First-principles data

DFT-r2SCAN predicts that ordered Cd0.5Hg0.25Mg0.125Zn0.125Te (space group No. 1) has a mean electron effective mass of 0.08 electron masses.
DFT-PBEsol predicts that Al5P2Sb3 (space group Imm2) has a mean electron effective mass of 0.36 electron masses.
DFT-r2SCAN gives LiAgHgBr4 (space group No. 82) a mean electron effective mass of 0.36 electron masses.
DFT (LDA) gives Pb3Te2Br2 (space group P-1) a mean electron effective mass of 0.22 electron masses.
mBEEF predicts that chalcopyrite CdSiAs2 (space group I-42d) has a mean electron effective mass of 0.08 electron masses.
r2SCAN+D3(BJ) predicts that Ba5SrS3I6 (space group No. 8) (remark: doubtful) has a mean electron effective mass of 0.86 electron masses.
DFT-HSE06 gives GaAl2PSb2 (space group No. 44) a mean electron effective mass of 0.20 electron masses.
MVS predicts that an atomically thin sheet of GeSe (space group No. 166) (3 layers) has a mean electron effective mass of 0.33 electron masses.
DFT-r2SCAN predicts that RbVCl6 (space group Imm2) (remark: doubtful) has a mean electron effective mass of 2.01 electron masses.
HLE16 predicts that ordered InP0.4As0.6 (space group No. 5) has a mean electron effective mass of 0.04 electron masses.
HSE06+D3 predicts that ZrS2 (space group No. 166) has a mean electron effective mass of 0.58 electron masses.
rVV10 predicts that an atomically thin sheet of CaOBr (space group No. 12) (3 layers) (remark: doubtful) has a mean electron effective mass of 0.90 electron masses.
DFT (LDA) predicts that GeSiS3 (space group No. 14) has a mean electron effective mass of 0.55 electron masses.
DFT-PBEsol predicts that CaHfV2O8 (space group No. 119) has a mean electron effective mass of 0.93 electron masses.
rVV10 predicts that Mg2Pb3S3Se2 (space group R3m) has a mean electron effective mass of 0.29 electron masses.
r2SCAN+D3(BJ) gives NaLi2Sc6Nb3N12 (space group No. 42) a mean electron effective mass of 0.53 electron masses.
r2SCAN+D3(BJ) gives a sheet of ScOBr (space group Pmmn) (2 layers) a mean electron effective mass of 1.11 electron masses.
r2SCAN+D3(BJ) gives BiSF (space group Pnma) a mean electron effective mass of 0.49 electron masses.
DFT-PBEsol predicts that Nb2Ir2GaSb (space group I-42d) (remark: doubtful: the gap is so narrow that the bands may be inverted) has a mean electron effective mass of 0.23 electron masses.
DFT-PBEsol predicts that Rb2K2OBr2 (space group No. 139) has a mean electron effective mass of 0.36 electron masses.
r2SCAN+D3(BJ) gives Ba3MgGe2 (space group No. 72) (remark: doubtful: the gap is so narrow that the bands may be inverted) a mean electron effective mass of 0.23 electron masses.
DFT (LDA) predicts that an atomically thin sheet of ScInS3 (space group No. 11) (2 layers) has a mean electron effective mass of 0.65 electron masses.
DFT-r2SCAN gives Sr2Ca3Bi2O2 (space group P-4m2) a mean electron effective mass of 0.21 electron masses.
DFT (LDA) predicts that an atomically thin sheet of ordered BiSbS0.5Te2.5 (space group No. 8) (2 layers) has a mean electron effective mass of 0.09 electron masses.
DFT-PBEsol predicts that ZnAg2SiS4 (space group Fmm2) has a mean electron effective mass of 0.19 electron masses.
rVV10 gives a sheet of InSbSe3 (space group Cmc21) (1 layer) a mean electron effective mass of 0.27 electron masses.
rVV10 predicts that YSI (space group No. 59) has a mean electron effective mass of 0.73 electron masses.
r2SCAN+D3(BJ)-ATM gives Ca2AlBiO6 (space group P21/c) a mean electron effective mass of 0.69 electron masses.
DFT-PBEsol gives MgCdZnS3 (space group Imm2) a mean electron effective mass of 0.18 electron masses.
DFT (LDA) gives an atomically thin sheet of Nb3TeCl7 (space group No. 164) (2 layers) (remark: doubtful: the result may have an error that comes from the set-up or the analysis) a mean electron effective mass of 1.95 electron masses.
DFT-r2SCAN predicts that ordered In0.2Ga0.4Al0.4Sb (space group No. 8) has a mean electron effective mass of 0.06 electron masses.
DFT-PBEsol gives Ac4Cu4O4SeS3 (space group No. 107) a mean electron effective mass of 0.45 electron masses.